amorphous indium gallium zinc oxide with an atomic ratio of In:Ga:Zn = 1:3:2, Zn atom (bonded to 5 O; 3.26 Å from the defect) at an O vacancy holding one H (charge -1; as H on metal; the missing O was bonded to 1 In, 1 Ga and 1 Zn; nearest metals Zn at 1.5 Å, Ga at 1.6 Å, In at 2.4 Å, Ga at 3.1 Å and Zn at 3.3 Å) by HSE06 on r2SCAN geometries (remark: such values missed their lab check; a learned potential made the glass; the structure isn't a minimum in HSE06; metals trap two of the electrons, and in HSE06 such forms are almost never as stable as charge +1) → C_Q(⁶⁷Zn) 18.5 MHz
amorphous In2O3, O atom (bonded to 4 In at 2.09 to 2.24 Å), defect-free, quenched sample 1 by LAK on r2SCAN geometries (remark: such values missed their lab check; a learned potential made the glass) → C_Q(¹⁷O) 2.83 MHz